First-principles data

According to r²SCAN+rVV10, one CO molecule in amorphous SiO2 of ordinary density, built by bond switching (at one cell's lowest site, centred 2.78 Å from the nearest atom of the undisturbed glass, closest contact C to O 2.89 Å, at rest) (remark: the glass is a bond-switching model) has a harmonic wavenumber of the guest with the glass held still (highest mode) of 2180 cm-1, a harmonic wavenumber of the guest with the glass held still (2nd highest mode) of 160 cm-1, a harmonic wavenumber of the guest with the glass held still (3rd highest mode) of 150 cm-1, a harmonic wavenumber of the guest with the glass held still (4th highest mode) of 140 cm-1, a harmonic wavenumber of the guest with the glass held still (5th highest mode) of 90 cm-1 and a harmonic wavenumber of the guest with the glass held still (6th highest mode) of 70 cm-1.